First-principles data

Cs4KAu3Cl2 [P4mm] by r²SCAN+rVV10 -> rigidity modulus 12 GPa, Young's modulus of elasticity 29 GPa
RbBiS2 [R-3m] by r²SCAN+rVV10 -> rigidity modulus 25 GPa, Young's modulus of elasticity 63 GPa
YAl3N4 [Cm] by r²SCAN+rVV10 -> rigidity modulus 63 GPa, Young's modulus of elasticity 167 GPa
K2NiF4-type Rb2MgF4 [I4/mmm] by r²SCAN+rVV10 -> rigidity modulus 23 GPa, Young's modulus of elasticity 60 GPa